## Al(C2H5)3 on Al/Rh-terminated RhAl(110) in the presence of preadsorbed chlorine (5.9 × 10¹⁴ atoms/cm²), 1.01 nm² cell
r2SCAN+rVV10//rev-vdW-DF2 results
remark: the same calculation in rev-vdW-DF2 missed its lab check on clean surfaces; the layer rearranges into a higher form than its reference, and a lower one may exist; it may split as it lands; it binds differently on the clean surface
change in adsorption energy from the clean surface (positive if weaker): 0.77 eV

## CH3 surface species on the mixed Co–Si termination of CoSi(100) with cyclopentadienyl (Cp) preadsorbed at an areal density of 1.9 nm⁻², 1.56 nm² cell
optB88-vdW//rev-vdW-DF2 results
remark: the same calculation in rev-vdW-DF2 missed its lab check on clean surfaces; the clean surface's cell may differ in width
change in adsorption energy from the clean surface (positive if weaker): 0.05 eV

## CH2OH adsorbed on (321)-oriented Mo precovered with ethylbenzene at 1.2 × 10¹⁴ molecules/cm², 1.67 nm² cell, PhEt: ethylbenzene
r2SCAN+rVV10//rev-vdW-DF2 results
remark: the same calculation in rev-vdW-DF2 missed its lab check on clean surfaces; the clean surface's cell may differ in width
change in adsorption energy from the clean surface (positive if weaker): 0.10 eV

## SiH2CH3 surface species on the mixed Ni–Si termination of NiSi(111) with cyclopentadienyl (Cp) preadsorbed at an areal density of 1.9 nm⁻², 1.54 nm² cell
optB88-vdW//rev-vdW-DF2 results
remark: the same calculation in rev-vdW-DF2 missed its lab check on clean surfaces; the clean surface's cell may differ in width
change in adsorption energy from the clean surface (positive if weaker): -0.08 eV